First-principles data

* Fe6Co5Ni in Pmmm, orthorhombic, +1.6% uniaxial strain along [010]: MACE-MPA-0 (machine-learned potential) E_strain 1.354 meV/atom, tension-positive uniaxial stress 2.277 GPa
* alpha-gallium mononitride, -2% uniaxial strain along [0001]: GFN1-xTB (tight binding) E_strain 3.010 meV/atom, tension-positive uniaxial stress -3.725 GPa